Calculated properties

PBEsol predicts that corundum-type indium oxide ((0001)-plane biaxial strain: -1.6%) has an energy relative to the unstrained cell of 6.773 meV/atom and a mean in-plane stress, positive in tension of -5.054 GPa.
PET-MAD-S 1.6 (machine-learned potential) gives Zn2SSe in P-4m2 (-1.5% biaxial strain in the (100) plane) an energy relative to the unstrained cell of 3.908 meV/atom and a mean in-plane stress, positive in tension of -2.002 GPa.
PET-MAD-S 1.6 (machine-learned potential) gives rutile (titanium dioxide) ((100)-plane biaxial strain: -3%) an energy relative to the unstrained cell of 18.84 meV/atom and a mean in-plane stress, positive in tension of -9.944 GPa.
PET-OMat-S (machine-learned potential) predicts that orthorhombic HfWTi₂O₈ in Cmmm, no. 65 (uniaxial strain ∥ [100]: -3%, transverse dimensions constant) has an energy relative to the unstrained cell of 15.87 meV/atom and a uniaxial stress, positive in tension of -15.23 GPa.
PBE+D3 predicts that tetragonal ordered AlP₀.₅As₀.₂₅Sb₀.₂₅ in P-42m, no. 111 (uniaxial [110] strain of -2.4%) has an energy relative to the unstrained cell of 4.700 meV/atom and a uniaxial stress, positive in tension of -2.679 GPa.
PBEsol gives rhombohedral CuZn in R-3m, no. 166 ((0001)-plane biaxial strain: +0.75%) (remark: doubtful) an energy relative to the unstrained cell of 1.133 meV/atom.
PET-MAD-S 1.6 (machine-learned potential) gives trigonal Al₄ZrC₄ in P-3m1, no. 164 (uniaxial [1-100] strain of +2%) an energy relative to the unstrained cell of 4.370 meV/atom and a uniaxial stress, positive in tension of 5.908 GPa.
EAM (force field) gives CsCl-type CuZr (uniaxial [110] strain of -1%) an energy relative to the unstrained cell of 0.893 meV/atom and a uniaxial stress, positive in tension of -1.714 GPa.